| Compound | Symmetry | Method | Remark | Bulk modulus [GPa] |
|---|---|---|---|---|
| NaRuBi2O6 | P21/c | SevenNet-l3i5 (machine-learned potential) | not the ground state | 56 |
| CuCo₆Ti₅ | Immm, No. 71 | EAM (force field) | doubtful: it relaxed to a cell whose proportions differ from the given one's by over 8% | 141 |
| Zn₂Be₂Te₃S | Cm, No. 8 | PET-MAD-S 1.6 (machine-learned potential) | - | 56 |
| CrMn2C | Cmcm | DFT (PBEsol) | - | 326 |
| Al₃FeZr₃Si₂ | P6̄2m, No. 189 | PET-OMat-S (machine-learned potential) | - | 128 |
| Cu₅Ni₂Co | R3m, No. 160 | EAM (force field) | - | 139 |
| InGa4N4Sb | Imm2 | PET-OMat-S (machine-learned potential) | - | 106 |
| YTaO4 | I41/amd | MACE-MPA-0 (machine-learned potential) | - | 130 |